Simulation summary

Q: What does vdW-DF-cx give for the (001) facet of diamond cubic Si (13.7 Å film, hydrogen-capped) (remark: doubtful: it includes the strain energy of another functional's geometry)?
A: The surface energy γ relative to the bulk crystal and gas-phase H$_2$ is 0.600 J/m².

Task: estimate the LDA result for the (110) facet of zincblende SiC (4.6 Å film, hydrogen-capped).
Answer: surface energy γ relative to the bulk crystal and gas-phase H$_2$ -0.233 J/m²

Task: estimate the r2SCAN+SOC result for the (11-20) facet of ordered Si$_{0.5}$Ge$_{0.5}$ (space group P3m1) (4.0 Å film, hydrogen-capped) (remark: doubtful: it includes the strain energy of another functional's geometry).
Answer: surface energy γ relative to the bulk crystal and gas-phase H$_2$ 0.215 J/m²

Q: What does LDA give for the (11-20) surface of R8 Ge (space group R-3) (7.5 Å film, hydrogen-capped) (remark: doubtful: it includes the strain energy of another functional's geometry)?
A: The surface energy γ relative to the bulk crystal and gas-phase H$_2$ is 0.149 J/m².

Task: estimate the PBEsol result for the (0001) surface of SnGe (space group R-3m) (21.5 Å film, hydrogen-capped) (remark: doubtful: it includes the strain energy of another functional's geometry).
Answer: surface energy γ relative to the bulk crystal and gas-phase H$_2$ 0.438 J/m²

Task: estimate the RPBE result for the (110) facet of diamond (C) (3.8 Å film, hydrogen-capped).
Answer: surface energy γ relative to the bulk crystal and gas-phase H$_2$ -0.721 J/m²